Calculated properties

When a neutral Al-on-Sb antisite defect (Al$_\text{Sb}$) (8-fold site) in Nb$_2$AlSb$_3$ [P$\bar{4}$m2] (24-atom cell, from the pure elements) is calculated with r²SCAN+SOC (remark: doubtful: it includes the strain energy of another functional's geometry), the E$_f$ is 0.01 eV.